Relaxed structures from a DFT study of Ta(NH3)Cp(CO)3 adsorbed on N-terminated ε-TaN(10-11)

They can include metastable forms and reference structures, such as a clean host or a free molecule. Learned potentials proposed many of the starting structures, and made any amorphous part.

A slab (C8H8N85O3Ta85), relaxed in rev-vdW-DF2 with the first 98 atoms held:
189
Lattice="14.9646 0 0 -5.2147 13.088 0 0 0 27.5" pbc="T T F"
N 11.251 1.442 6
N 1.955 3.312 6
N 7.623 5.182 6
N -1.673 7.051 6
N 3.996 8.921 6
N 9.664 10.791 6
N 0.368 12.661 6
Ta 7.607 0.112 6.553
Ta 13.276 1.981 6.553
Ta 3.98 3.851 6.553
Ta 9.648 5.721 6.553
Ta 0.352 7.59 6.553
Ta 6.02 9.46 6.553
Ta -3.276 11.33 6.553
N 3.023 0.073 6.961
Ta 1.599 1.541 6.961
N 8.692 1.943 6.961
Ta 7.267 3.411 6.961
N -0.604 3.812 6.961
Ta -2.029 5.281 6.961
N 5.064 5.682 6.961
Ta 3.64 7.15 6.961
N 10.732 7.552 6.961
Ta 9.308 9.02 6.961
N 1.436 9.422 6.961
Ta 0.012 10.89 6.961
N 7.105 11.291 6.961
Ta 5.68 12.76 6.961
Ta 4.886 1.101 7.369
Ta 10.555 2.971 7.369
Ta 1.259 4.841 7.369
Ta 6.927 6.711 7.369
Ta -2.369 8.58 7.369
Ta 3.3 10.45 7.369
Ta 8.968 12.32 7.369
N -0.182 1.239 7.922
N 5.487 3.109 7.922
N 11.155 4.979 7.922
N 1.859 6.848 7.922
N 7.527 8.718 7.922
N -1.769 10.588 7.922
N 3.9 12.457 7.922
N 6.716 0.673 8.447
N 12.385 2.542 8.447
N 3.089 4.412 8.447
N 8.757 6.282 8.447
N -0.539 8.151 8.447
N 5.129 10.021 8.447
N -4.167 11.891 8.447
Ta 8.741 1.212 9
Ta -0.555 3.081 9
Ta 5.113 4.951 9
Ta 10.782 6.821 9
Ta 1.486 8.69 9
Ta 7.154 10.56 9
Ta -2.142 12.43 9
Ta 12.029 0.772 9.408
N 4.157 1.173 9.408
Ta 2.733 2.641 9.408
N 9.826 3.043 9.408
Ta 8.401 4.511 9.408
N 0.529 4.912 9.408
Ta -0.895 6.381 9.408
N 6.198 6.782 9.408
Ta 4.773 8.251 9.408
N -3.098 8.652 9.408
Ta 10.442 10.12 9.408
N 2.57 10.521 9.408
Ta 1.146 11.99 9.408
N 8.239 12.391 9.408
Ta 0.352 0.332 9.816
Ta 6.02 2.201 9.816
Ta 11.689 4.071 9.816
Ta 2.393 5.941 9.816
Ta 8.061 7.811 9.816
Ta -1.235 9.68 9.816
Ta 4.433 11.55 9.816
N 10.248 0.469 10.369
N 0.952 2.339 10.369
N 6.62 4.209 10.369
N 12.289 6.078 10.369
N 2.993 7.948 10.369
N 8.661 9.818 10.369
N -0.635 11.688 10.369
N 7.85 1.772 10.894
N -1.446 3.642 10.894
N 4.223 5.512 10.894
N 9.891 7.382 10.894
N 0.595 9.251 10.894
N 6.263 11.121 10.894
N -3.033 12.991 10.894
Ta 4.206 0.442 11.447
Ta 9.875 2.312 11.447
Ta 0.579 4.181 11.447
Ta 6.247 6.051 11.447
Ta -3.049 7.921 11.447
Ta 2.619 9.79 11.447
Ta 8.288 11.66 11.447
Ta 7.508 -0.001 11.85
Ta 5.914 9.345 11.841
N -1.968 9.771 11.843
N 3.706 11.611 11.846
N 14.597 0.394 11.851
Ta 13.184 1.869 11.855
N 5.296 2.264 11.857
Ta 3.881 3.732 11.853
N 10.969 4.149 11.866
Ta 9.551 5.615 11.862
N 1.665 5.987 11.866
Ta 0.27 7.482 11.868
N 7.329 7.878 11.857
Ta -3.398 11.221 11.852
Ta 1.492 1.415 12.275
Ta 7.157 3.301 12.267
Ta 12.835 5.19 12.289
Ta 3.528 7.017 12.266
Ta 9.176 8.913 12.253
Ta -0.092 10.804 12.255
Ta 5.569 12.649 12.263
N 11.387 1.579 12.796
N 2.095 3.436 12.803
N 7.766 5.318 12.796
N -1.523 7.209 12.81
N 4.134 9.044 12.79
N 9.767 10.913 12.793
N 0.507 12.802 12.795
N 8.98 2.837 13.334
N 5.348 6.56 13.327
N 10.996 8.441 13.278
N 7.388 12.193 13.335
N 3.306 0.907 13.368
N 1.751 10.341 13.358
N -0.316 4.69 13.45
Ta 5.403 1.591 13.926
Ta 11.035 3.506 13.938
Ta 1.751 5.306 13.942
Ta 7.407 7.216 13.942
Ta -1.881 9.065 13.884
Ta 3.813 10.939 13.913
Ta 9.483 12.786 13.932
Ta 8.565 1.024 14.249
Ta 1.416 8.528 14.213
N -0.843 10.898 14.2
N 0.789 1.526 14.333
Ta -0.753 2.834 14.253
N 6.444 3.424 14.318
Ta 4.941 4.765 14.27
N 12.078 5.335 14.344
N 2.833 7.111 14.312
N 8.41 9.039 14.267
Ta 6.949 10.395 14.254
N 4.851 12.764 14.325
Ta 10.594 6.696 14.368
Ta -2.303 12.252 14.476
Ta 11.942 0.746 14.587
Ta 2.694 2.575 14.591
Ta 8.337 4.49 14.593
Ta 4.689 8.211 14.596
Ta 10.365 9.991 14.615
Ta -0.995 6.323 14.694
Ta 1.081 11.922 14.73
N -0.322 8.235 15.134
N 6.833 0.701 15.151
N 12.461 2.572 15.159
N 3.198 4.405 15.158
N 8.793 6.304 15.184
N 5.21 10.033 15.16
N -4.176 11.84 15.165
C -2.976 8.632 15.689
O 10.645 8.38 15.947
H 0.687 4.501 16.274
C 0.557 5.603 16.311
O 0.92 11.017 16.453
O -1.835 11.919 16.467
H 2.667 6.208 16.868
Ta -1.233 8.609 16.94
C -0.767 6.046 16.97
C -0.11 10.343 17.007
C -1.416 10.773 16.963
C 1.606 6.31 17.088
H -1.497 5.255 17.196
H 11.102 8.35 17.983
C -0.389 6.957 18.137
C 1.076 7.048 18.094
N -2.966 8.382 18.488
H 1.655 7.66 18.787
H -0.838 6.718 19.112
H -2.917 7.569 19.108
H -2.977 9.222 19.075

A slab (C8H8N85O3Ta85), relaxed in rev-vdW-DF2 with the first 98 atoms held:
189
Lattice="14.9646 0 0 -5.2147 13.088 0 0 0 27.5" pbc="T T F"
N 11.251 1.442 6
N 1.955 3.312 6
N 7.623 5.182 6
N -1.673 7.051 6
N 3.996 8.921 6
N 9.664 10.791 6
N 0.368 12.661 6
Ta 7.607 0.112 6.553
Ta 13.276 1.981 6.553
Ta 3.98 3.851 6.553
Ta 9.648 5.721 6.553
Ta 0.352 7.59 6.553
Ta 6.02 9.46 6.553
Ta -3.276 11.33 6.553
N 3.023 0.073 6.961
Ta 1.599 1.541 6.961
N 8.692 1.943 6.961
Ta 7.267 3.411 6.961
N -0.604 3.812 6.961
Ta -2.029 5.281 6.961
N 5.064 5.682 6.961
Ta 3.64 7.15 6.961
N 10.732 7.552 6.961
Ta 9.308 9.02 6.961
N 1.436 9.422 6.961
Ta 0.012 10.89 6.961
N 7.105 11.291 6.961
Ta 5.68 12.76 6.961
Ta 4.886 1.101 7.369
Ta 10.555 2.971 7.369
Ta 1.259 4.841 7.369
Ta 6.927 6.711 7.369
Ta -2.369 8.58 7.369
Ta 3.3 10.45 7.369
Ta 8.968 12.32 7.369
N -0.182 1.239 7.922
N 5.487 3.109 7.922
N 11.155 4.979 7.922
N 1.859 6.848 7.922
N 7.527 8.718 7.922
N -1.769 10.588 7.922
N 3.9 12.457 7.922
N 6.716 0.673 8.447
N 12.385 2.542 8.447
N 3.089 4.412 8.447
N 8.757 6.282 8.447
N -0.539 8.151 8.447
N 5.129 10.021 8.447
N -4.167 11.891 8.447
Ta 8.741 1.212 9
Ta -0.555 3.081 9
Ta 5.113 4.951 9
Ta 10.782 6.821 9
Ta 1.486 8.69 9
Ta 7.154 10.56 9
Ta -2.142 12.43 9
Ta 12.029 0.772 9.408
N 4.157 1.173 9.408
Ta 2.733 2.641 9.408
N 9.826 3.043 9.408
Ta 8.401 4.511 9.408
N 0.529 4.912 9.408
Ta -0.895 6.381 9.408
N 6.198 6.782 9.408
Ta 4.773 8.251 9.408
N -3.098 8.652 9.408
Ta 10.442 10.12 9.408
N 2.57 10.521 9.408
Ta 1.146 11.99 9.408
N 8.239 12.391 9.408
Ta 0.352 0.332 9.816
Ta 6.02 2.201 9.816
Ta 11.689 4.071 9.816
Ta 2.393 5.941 9.816
Ta 8.061 7.811 9.816
Ta -1.235 9.68 9.816
Ta 4.433 11.55 9.816
N 10.248 0.469 10.369
N 0.952 2.339 10.369
N 6.62 4.209 10.369
N 12.289 6.078 10.369
N 2.993 7.948 10.369
N 8.661 9.818 10.369
N -0.635 11.688 10.369
N 7.85 1.772 10.894
N -1.446 3.642 10.894
N 4.223 5.512 10.894
N 9.891 7.382 10.894
N 0.595 9.251 10.894
N 6.263 11.121 10.894
N -3.033 12.991 10.894
Ta 4.206 0.442 11.447
Ta 9.875 2.312 11.447
Ta 0.579 4.181 11.447
Ta 6.247 6.051 11.447
Ta -3.049 7.921 11.447
Ta 2.619 9.79 11.447
Ta 8.288 11.66 11.447
Ta 3.842 3.725 11.829
Ta 9.567 5.604 11.835
N 1.66 6.017 11.838
Ta 0.241 7.476 11.845
Ta 2.295 13.081 11.843
N 14.6 0.4 11.865
Ta 13.183 1.87 11.853
N 5.277 2.274 11.861
N 10.97 4.124 11.863
N 7.334 7.867 11.869
Ta 5.926 9.343 11.861
N -1.957 9.742 11.853
Ta -3.366 11.22 11.857
N 3.711 11.616 11.864
Ta 1.492 1.446 12.29
Ta 7.163 3.297 12.285
Ta 12.817 5.155 12.265
Ta 3.52 7.048 12.265
Ta 9.184 8.909 12.268
Ta -0.096 10.77 12.257
Ta 5.564 12.656 12.272
N 11.401 1.581 12.807
N 2.05 3.446 12.778
N 7.785 5.327 12.773
N -1.543 7.181 12.795
N 4.138 9.044 12.812
N 9.806 10.928 12.803
N 0.511 12.784 12.789
N 9.008 2.853 13.336
N -0.341 4.703 13.325
N 5.317 6.561 13.33
N 11.014 8.475 13.313
N 1.728 10.287 13.31
N 7.392 12.186 13.315
N 3.325 0.97 13.434
Ta 1.695 5.356 13.897
Ta 7.462 7.141 13.947
Ta -1.877 9.078 13.933
Ta 3.82 10.926 13.936
Ta 9.472 12.836 13.936
Ta 5.388 1.582 13.975
Ta 11.058 3.421 13.966
Ta 10.675 6.67 14.229
N 0.747 1.572 14.327
Ta -0.748 2.904 14.269
N 6.408 3.388 14.308
Ta 4.822 4.725 14.294
N 12.115 5.248 14.341
N 2.8 7.187 14.313
Ta 1.288 8.516 14.268
N 8.461 9.033 14.32
Ta 6.986 10.397 14.256
N -0.809 10.874 14.312
Ta -2.32 12.21 14.259
Ta 8.6 1.11 14.371
N 4.868 12.776 14.35
Ta 11.977 0.695 14.603
Ta -0.997 6.355 14.601
Ta 4.703 8.129 14.622
Ta 10.362 10.088 14.595
Ta 1.107 11.899 14.571
Ta 2.646 2.623 14.703
Ta 8.307 4.491 14.687
N 6.82 0.597 15.14
N 3.031 4.543 15.134
N 9.012 6.379 15.136
N 12.495 2.509 15.183
N -0.461 8.169 15.168
N 5.266 9.985 15.151
N -4.07 11.904 15.155
C 6.451 5.626 15.442
O 6.277 7.024 15.745
O 9.79 3.564 15.816
C 4.606 2.487 15.906
C 8.616 2.759 15.959
O 3.436 2.124 16.512
Ta 6.355 3.536 16.63
H 6.886 0.848 16.807
H 4.495 5.875 17.352
N 6.705 1.469 17.623
H 7.148 6.304 17.768
C 5.181 5.222 17.882
H 5.884 1.107 18.115
C 6.575 5.445 18.103
H 7.516 1.447 18.242
H 3.837 3.547 18.505
C 4.821 4.007 18.523
C 7.078 4.346 18.847
C 5.979 3.497 19.149
H 8.11 4.212 19.162
H 6.027 2.587 19.739

A slab (C8H8N85O3Ta85), relaxed in rev-vdW-DF2 with the first 98 atoms held:
189
Lattice="14.9646 0 0 -5.2147 13.088 0 0 0 27.5" pbc="T T F"
N 11.251 1.442 6
N 1.955 3.312 6
N 7.623 5.182 6
N -1.673 7.051 6
N 3.996 8.921 6
N 9.664 10.791 6
N 0.368 12.661 6
Ta 7.607 0.112 6.553
Ta 13.276 1.981 6.553
Ta 3.98 3.851 6.553
Ta 9.648 5.721 6.553
Ta 0.352 7.59 6.553
Ta 6.02 9.46 6.553
Ta -3.276 11.33 6.553
N 3.023 0.073 6.961
Ta 1.599 1.541 6.961
N 8.692 1.943 6.961
Ta 7.267 3.411 6.961
N -0.604 3.812 6.961
Ta -2.029 5.281 6.961
N 5.064 5.682 6.961
Ta 3.64 7.15 6.961
N 10.732 7.552 6.961
Ta 9.308 9.02 6.961
N 1.436 9.422 6.961
Ta 0.012 10.89 6.961
N 7.105 11.291 6.961
Ta 5.68 12.76 6.961
Ta 4.886 1.101 7.369
Ta 10.555 2.971 7.369
Ta 1.259 4.841 7.369
Ta 6.927 6.711 7.369
Ta -2.369 8.58 7.369
Ta 3.3 10.45 7.369
Ta 8.968 12.32 7.369
N -0.182 1.239 7.922
N 5.487 3.109 7.922
N 11.155 4.979 7.922
N 1.859 6.848 7.922
N 7.527 8.718 7.922
N -1.769 10.588 7.922
N 3.9 12.457 7.922
N 6.716 0.673 8.447
N 12.385 2.542 8.447
N 3.089 4.412 8.447
N 8.757 6.282 8.447
N -0.539 8.151 8.447
N 5.129 10.021 8.447
N -4.167 11.891 8.447
Ta 8.741 1.212 9
Ta -0.555 3.081 9
Ta 5.113 4.951 9
Ta 10.782 6.821 9
Ta 1.486 8.69 9
Ta 7.154 10.56 9
Ta -2.142 12.43 9
Ta 12.029 0.772 9.408
N 4.157 1.173 9.408
Ta 2.733 2.641 9.408
N 9.826 3.043 9.408
Ta 8.401 4.511 9.408
N 0.529 4.912 9.408
Ta -0.895 6.381 9.408
N 6.198 6.782 9.408
Ta 4.773 8.251 9.408
N -3.098 8.652 9.408
Ta 10.442 10.12 9.408
N 2.57 10.521 9.408
Ta 1.146 11.99 9.408
N 8.239 12.391 9.408
Ta 0.352 0.332 9.816
Ta 6.02 2.201 9.816
Ta 11.689 4.071 9.816
Ta 2.393 5.941 9.816
Ta 8.061 7.811 9.816
Ta -1.235 9.68 9.816
Ta 4.433 11.55 9.816
N 10.248 0.469 10.369
N 0.952 2.339 10.369
N 6.62 4.209 10.369
N 12.289 6.078 10.369
N 2.993 7.948 10.369
N 8.661 9.818 10.369
N -0.635 11.688 10.369
N 7.85 1.772 10.894
N -1.446 3.642 10.894
N 4.223 5.512 10.894
N 9.891 7.382 10.894
N 0.595 9.251 10.894
N 6.263 11.121 10.894
N -3.033 12.991 10.894
Ta 4.206 0.442 11.447
Ta 9.875 2.312 11.447
Ta 0.579 4.181 11.447
Ta 6.247 6.051 11.447
Ta -3.049 7.921 11.447
Ta 2.619 9.79 11.447
Ta 8.288 11.66 11.447
N 14.59 0.406 11.841
Ta 13.172 1.871 11.846
Ta 3.891 3.734 11.849
Ta 9.553 5.609 11.847
Ta 5.926 9.345 11.847
N 3.705 11.616 11.847
Ta 2.285 13.084 11.85
N 5.302 2.26 11.859
N 10.977 4.144 11.862
N 1.662 6.004 11.853
Ta 0.251 7.482 11.868
N 7.341 7.879 11.864
N -1.972 9.74 11.857
Ta -3.389 11.211 11.861
Ta 1.489 1.435 12.261
Ta 7.158 3.298 12.262
Ta 12.847 5.18 12.283
Ta 3.53 7.033 12.272
Ta 9.195 8.927 12.276
Ta -0.088 10.776 12.254
Ta 5.563 12.646 12.262
N 11.382 1.568 12.79
N 2.105 3.447 12.784
N 7.766 5.317 12.796
N 4.144 9.048 12.792
N 9.769 10.934 12.781
N 0.497 12.786 12.799
N -1.516 7.172 12.861
N 3.305 0.946 13.322
N 8.969 2.826 13.326
N 5.355 6.569 13.337
N 1.748 10.344 13.322
N 7.38 12.185 13.331
N -0.288 4.715 13.427
N 11.005 8.439 13.377
Ta 5.39 1.584 13.934
Ta 11.03 3.472 13.925
Ta 1.803 5.315 13.903
Ta 7.427 7.222 13.938
Ta -1.905 9.006 13.93
Ta 3.816 10.939 13.918
Ta 9.459 12.838 13.908
Ta 10.59 6.616 14.247
N -0.828 10.847 14.217
Ta 8.544 1.018 14.262
N 0.765 1.572 14.308
Ta -0.758 2.879 14.252
N 6.443 3.409 14.316
Ta 4.962 4.768 14.269
N 12.069 5.273 14.26
Ta 1.388 8.563 14.259
N 8.452 9.048 14.312
Ta 6.969 10.389 14.268
Ta -2.314 12.253 14.289
N 4.841 12.765 14.323
N 2.828 7.139 14.352
Ta 11.945 0.733 14.588
Ta 2.696 2.582 14.578
Ta 8.327 4.469 14.592
Ta 4.696 8.219 14.602
Ta 10.387 10.101 14.651
Ta 1.068 11.897 14.687
Ta -0.985 6.279 14.835
N 6.815 0.687 15.149
N -4.098 12.003 15.112
N 12.417 2.55 15.153
N 3.208 4.412 15.154
N 8.854 6.291 15.155
N -0.366 8.302 15.169
N 5.22 10.039 15.16
C -2.774 9.618 15.886
Ta -0.688 10.166 16.295
C -0.633 4.371 16.521
O 11.057 9.517 16.549
H -0.514 3.283 16.557
H 1.519 5.077 16.572
C 0.455 5.314 16.614
H 12.148 4.596 16.88
C -1.827 5.044 16.889
C 1.057 11.094 16.957
C -0.09 6.521 17.101
C -1.505 6.38 17.227
H 0.493 7.405 17.314
H -2.204 7.151 17.544
O 2.009 11.55 17.502
H -1.701 12.549 17.459
H -2.81 11.365 17.757
N -1.807 11.584 17.794
C -0.285 9.32 18.189
H -1.512 11.567 18.775
O -0.005 9.052 19.285

A slab (C8H8N85O3Ta85), relaxed in rev-vdW-DF2 with the first 98 atoms held:
189
Lattice="14.9646 0 0 -5.2147 13.088 0 0 0 27.5" pbc="T T F"
N 11.251 1.442 6
N 1.955 3.312 6
N 7.623 5.182 6
N -1.673 7.051 6
N 3.996 8.921 6
N 9.664 10.791 6
N 0.368 12.661 6
Ta 7.607 0.112 6.553
Ta 13.276 1.981 6.553
Ta 3.98 3.851 6.553
Ta 9.648 5.721 6.553
Ta 0.352 7.59 6.553
Ta 6.02 9.46 6.553
Ta -3.276 11.33 6.553
N 3.023 0.073 6.961
Ta 1.599 1.541 6.961
N 8.692 1.943 6.961
Ta 7.267 3.411 6.961
N -0.604 3.812 6.961
Ta -2.029 5.281 6.961
N 5.064 5.682 6.961
Ta 3.64 7.15 6.961
N 10.732 7.552 6.961
Ta 9.308 9.02 6.961
N 1.436 9.422 6.961
Ta 0.012 10.89 6.961
N 7.105 11.291 6.961
Ta 5.68 12.76 6.961
Ta 4.886 1.101 7.369
Ta 10.555 2.971 7.369
Ta 1.259 4.841 7.369
Ta 6.927 6.711 7.369
Ta -2.369 8.58 7.369
Ta 3.3 10.45 7.369
Ta 8.968 12.32 7.369
N -0.182 1.239 7.922
N 5.487 3.109 7.922
N 11.155 4.979 7.922
N 1.859 6.848 7.922
N 7.527 8.718 7.922
N -1.769 10.588 7.922
N 3.9 12.457 7.922
N 6.716 0.673 8.447
N 12.385 2.542 8.447
N 3.089 4.412 8.447
N 8.757 6.282 8.447
N -0.539 8.151 8.447
N 5.129 10.021 8.447
N -4.167 11.891 8.447
Ta 8.741 1.212 9
Ta -0.555 3.081 9
Ta 5.113 4.951 9
Ta 10.782 6.821 9
Ta 1.486 8.69 9
Ta 7.154 10.56 9
Ta -2.142 12.43 9
Ta 12.029 0.772 9.408
N 4.157 1.173 9.408
Ta 2.733 2.641 9.408
N 9.826 3.043 9.408
Ta 8.401 4.511 9.408
N 0.529 4.912 9.408
Ta -0.895 6.381 9.408
N 6.198 6.782 9.408
Ta 4.773 8.251 9.408
N -3.098 8.652 9.408
Ta 10.442 10.12 9.408
N 2.57 10.521 9.408
Ta 1.146 11.99 9.408
N 8.239 12.391 9.408
Ta 0.352 0.332 9.816
Ta 6.02 2.201 9.816
Ta 11.689 4.071 9.816
Ta 2.393 5.941 9.816
Ta 8.061 7.811 9.816
Ta -1.235 9.68 9.816
Ta 4.433 11.55 9.816
N 10.248 0.469 10.369
N 0.952 2.339 10.369
N 6.62 4.209 10.369
N 12.289 6.078 10.369
N 2.993 7.948 10.369
N 8.661 9.818 10.369
N -0.635 11.688 10.369
N 7.85 1.772 10.894
N -1.446 3.642 10.894
N 4.223 5.512 10.894
N 9.891 7.382 10.894
N 0.595 9.251 10.894
N 6.263 11.121 10.894
N -3.033 12.991 10.894
Ta 4.206 0.442 11.447
Ta 9.875 2.312 11.447
Ta 0.579 4.181 11.447
Ta 6.247 6.051 11.447
Ta -3.049 7.921 11.447
Ta 2.619 9.79 11.447
Ta 8.288 11.66 11.447
Ta 9.555 5.606 11.848
Ta 0.248 7.474 11.843
Ta 7.51 0.001 11.857
N 14.595 0.391 11.855
Ta 13.184 1.865 11.851
N 5.286 2.283 11.853
Ta 3.865 3.746 11.859
N 10.965 4.132 11.852
N 1.674 6.015 11.858
N 7.33 7.871 11.868
Ta 5.914 9.345 11.862
N -1.961 9.741 11.858
Ta -3.373 11.213 11.851
N 3.71 11.62 11.854
Ta 7.171 3.31 12.246
Ta 1.489 1.435 12.263
Ta 12.824 5.168 12.261
Ta 3.533 7.053 12.287
Ta 9.192 8.9 12.267
Ta -0.101 10.776 12.263
Ta 5.569 12.655 12.261
N 11.402 1.577 12.789
N 2.089 3.443 12.815
N 7.774 5.321 12.813
N -1.535 7.181 12.796
N 4.103 9.064 12.781
N 9.805 10.918 12.795
N 0.502 12.792 12.792
N -0.324 4.697 13.324
N 11.011 8.44 13.335
N 1.715 10.315 13.325
N 7.383 12.188 13.322
N 3.304 0.966 13.356
N 8.991 2.843 13.363
N 5.385 6.54 13.406
Ta 5.395 1.594 13.916
Ta 11.078 3.459 13.925
Ta 1.706 5.357 13.92
Ta -1.887 9.076 13.934
Ta 3.804 10.948 13.919
Ta 9.462 12.814 13.926
Ta 7.466 7.167 13.96
N 6.453 3.343 14.209
Ta 10.616 6.618 14.249
Ta 6.981 10.406 14.246
Ta 8.563 1.031 14.269
N 0.764 1.521 14.32
Ta -0.713 2.905 14.274
N 12.119 5.27 14.321
N 2.752 7.179 14.288
Ta 1.28 8.526 14.255
N 8.471 9.025 14.315
N -0.824 10.888 14.321
Ta -2.321 12.235 14.264
N 4.852 12.781 14.313
Ta 5.067 4.793 14.49
Ta 11.963 0.741 14.594
Ta 2.606 2.538 14.644
Ta -0.968 6.338 14.592
Ta 10.359 10.086 14.601
Ta 1.073 11.951 14.594
Ta 8.294 4.397 14.7
Ta 4.728 8.186 14.663
N 8.911 6.272 15.132
N 5.25 10.089 15.125
N 6.804 0.68 15.155
N 12.5 2.561 15.156
N -0.46 8.167 15.162
N -4.072 11.902 15.152
N 3.095 4.523 15.273
O 6.384 7.484 15.767
C 5.24 6.906 16.284
C 6.449 4.662 16.427
C 3.394 3.983 16.527
H 2.644 6.768 16.456
O 7.566 4.051 16.597
O 2.808 2.807 16.706
Ta 4.797 5.275 17.497
N 2.816 6.59 17.459
H 1.959 6.181 17.845
H 2.965 7.508 17.889
H 6.017 2.744 18.703
C 5.602 3.673 19.085
H 7.379 5.043 19.064
C 6.322 4.895 19.267
H 3.448 3.165 19.418
C 4.252 3.894 19.475
C 5.407 5.873 19.75
C 4.13 5.248 19.875
H 5.643 6.908 19.985
H 3.218 5.731 20.216

A slab (C8H8N85O3Ta85), relaxed in rev-vdW-DF2 with the first 98 atoms held:
189
Lattice="14.9646 0 0 -5.2147 13.088 0 0 0 27.5" pbc="T T F"
N 11.251 1.442 6
N 1.955 3.312 6
N 7.623 5.182 6
N -1.673 7.051 6
N 3.996 8.921 6
N 9.664 10.791 6
N 0.368 12.661 6
Ta 7.607 0.112 6.553
Ta 13.276 1.981 6.553
Ta 3.98 3.851 6.553
Ta 9.648 5.721 6.553
Ta 0.352 7.59 6.553
Ta 6.02 9.46 6.553
Ta -3.276 11.33 6.553
N 3.023 0.073 6.961
Ta 1.599 1.541 6.961
N 8.692 1.943 6.961
Ta 7.267 3.411 6.961
N -0.604 3.812 6.961
Ta -2.029 5.281 6.961
N 5.064 5.682 6.961
Ta 3.64 7.15 6.961
N 10.732 7.552 6.961
Ta 9.308 9.02 6.961
N 1.436 9.422 6.961
Ta 0.012 10.89 6.961
N 7.105 11.291 6.961
Ta 5.68 12.76 6.961
Ta 4.886 1.101 7.369
Ta 10.555 2.971 7.369
Ta 1.259 4.841 7.369
Ta 6.927 6.711 7.369
Ta -2.369 8.58 7.369
Ta 3.3 10.45 7.369
Ta 8.968 12.32 7.369
N -0.182 1.239 7.922
N 5.487 3.109 7.922
N 11.155 4.979 7.922
N 1.859 6.848 7.922
N 7.527 8.718 7.922
N -1.769 10.588 7.922
N 3.9 12.457 7.922
N 6.716 0.673 8.447
N 12.385 2.542 8.447
N 3.089 4.412 8.447
N 8.757 6.282 8.447
N -0.539 8.151 8.447
N 5.129 10.021 8.447
N -4.167 11.891 8.447
Ta 8.741 1.212 9
Ta -0.555 3.081 9
Ta 5.113 4.951 9
Ta 10.782 6.821 9
Ta 1.486 8.69 9
Ta 7.154 10.56 9
Ta -2.142 12.43 9
Ta 12.029 0.772 9.408
N 4.157 1.173 9.408
Ta 2.733 2.641 9.408
N 9.826 3.043 9.408
Ta 8.401 4.511 9.408
N 0.529 4.912 9.408
Ta -0.895 6.381 9.408
N 6.198 6.782 9.408
Ta 4.773 8.251 9.408
N -3.098 8.652 9.408
Ta 10.442 10.12 9.408
N 2.57 10.521 9.408
Ta 1.146 11.99 9.408
N 8.239 12.391 9.408
Ta 0.352 0.332 9.816
Ta 6.02 2.201 9.816
Ta 11.689 4.071 9.816
Ta 2.393 5.941 9.816
Ta 8.061 7.811 9.816
Ta -1.235 9.68 9.816
Ta 4.433 11.55 9.816
N 10.248 0.469 10.369
N 0.952 2.339 10.369
N 6.62 4.209 10.369
N 12.289 6.078 10.369
N 2.993 7.948 10.369
N 8.661 9.818 10.369
N -0.635 11.688 10.369
N 7.85 1.772 10.894
N -1.446 3.642 10.894
N 4.223 5.512 10.894
N 9.891 7.382 10.894
N 0.595 9.251 10.894
N 6.263 11.121 10.894
N -3.033 12.991 10.894
Ta 4.206 0.442 11.447
Ta 9.875 2.312 11.447
Ta 0.579 4.181 11.447
Ta 6.247 6.051 11.447
Ta -3.049 7.921 11.447
Ta 2.619 9.79 11.447
Ta 8.288 11.66 11.447
Ta 3.874 3.739 11.843
N 10.959 4.143 11.837
Ta -3.368 11.218 11.848
Ta 7.479 0.005 11.861
N 14.591 0.392 11.868
Ta 13.182 1.871 11.864
N 5.294 2.279 11.851
Ta 9.541 5.605 11.86
N 1.673 6.003 11.858
Ta 0.261 7.475 11.854
N 7.336 7.873 11.866
Ta 5.924 9.345 11.854
N -1.953 9.744 11.86
N 3.69 11.632 11.86
Ta 1.476 1.418 12.274
Ta 7.151 3.309 12.27
Ta 12.821 5.171 12.263
Ta 3.53 7.05 12.278
Ta 9.209 8.908 12.262
Ta -0.11 10.797 12.269
Ta 5.574 12.646 12.262
N 11.392 1.572 12.78
N 2.092 3.438 12.789
N 7.753 5.298 12.812
N -1.525 7.183 12.797
N 4.141 9.065 12.841
N 9.821 10.926 12.8
N 0.473 12.805 12.798
N 3.291 0.972 13.341
N 8.994 2.816 13.334
N -0.317 4.704 13.33
N 11.031 8.438 13.314
N 1.685 10.306 13.341
N 7.435 12.198 13.336
N 5.347 6.581 13.358
Ta 5.379 1.598 13.925
Ta 11.068 3.444 13.86
Ta 1.742 5.321 13.937
Ta 7.452 7.168 13.949
Ta -1.856 9.088 13.929
Ta 3.686 10.953 13.934
Ta 9.48 12.768 13.953
Ta -0.718 2.95 14.286
N 6.397 3.428 14.288
Ta 4.913 4.769 14.261
N 12.102 5.281 14.329
Ta 10.613 6.654 14.262
N 2.816 7.139 14.336
Ta 1.313 8.477 14.264
N 8.55 8.972 14.33
Ta 7.147 10.404 14.284
N -0.838 10.912 14.319
Ta -2.325 12.255 14.267
N 4.812 12.772 14.298
Ta 8.544 1.123 14.449
N 0.732 1.554 14.352
Ta 2.609 2.618 14.606
Ta 8.368 4.347 14.63
Ta -0.969 6.344 14.601
Ta 4.729 8.15 14.642
Ta 10.407 10.045 14.596
Ta 11.925 0.664 14.658
Ta 1.056 11.949 14.668
N 6.718 0.74 15.193
N 3.175 4.422 15.17
N 8.89 6.255 15.151
N -0.428 8.161 15.156
N 5.282 10.134 15.158
N -4.047 11.874 15.172
N 12.452 2.602 15.269
C 2.774 11.039 15.819
O 8.186 12.86 15.864
C 10.145 3.533 16.012
C 7.189 11.889 15.965
C 8.921 2.659 16.227
Ta 5.107 12.076 16.266
C 11.44 2.677 16.365
C 4.951 9.922 16.537
H 10.172 4.447 16.627
O 1.754 11.201 16.59
C 9.377 1.275 16.702
C 10.885 1.248 16.761
O 4.7 8.709 16.813
H 8.143 3.046 16.915
H 11.927 3.141 17.243
H 8.792 0.999 17.586
H 11.345 0.977 17.727
H 3.41 11.777 18.441
N 4.412 12.017 18.467
H 4.891 11.245 18.94
H 4.518 12.859 19.04
